Simulation summary

1. zinc-blende GaN (space group F$\bar{4}$3m, No. 216), under 6 GPa: r²SCAN compression modulus 222 GPa [experiment: GaN (hexagonal) at ambient pressure: bulk modulus = 210 GPa (derived from measured elastic constants, Brillouin scattering)]
2. Cd$_{2}$Zn$_{2}$SeTe$_{3}$ (space group P$\bar{4}$m2, No. 115): LDA compression modulus 53 GPa
3. RbCa$_{2}$O$_{6}$I (space group R$\bar{3}$, No. 148): SevenNet-l3i5 (machine-learned potential) compression modulus 61 GPa
4. IrGe$_{2}$ (space group Pnnm, No. 58): PBEsol compression modulus 154 GPa
5. CoAu$_{3}$ (space group P4/mmm, No. 123): EAM (force field) (remark: not the ground state) compression modulus 175 GPa
6. TaNb$_{3}$AsP$_{3}$ (space group Cm, No. 8): PET-OMat-S (machine-learned potential) compression modulus 183 GPa
7. Ga$_{4}$GeSb$_{2}$Te (space group I$\bar{4}$2m, No. 121): PBEsol compression modulus 51 GPa
8. Mg$_{3}$Ca (space group Pm$\bar{3}$m, No. 221): PBEsol compression modulus 31 GPa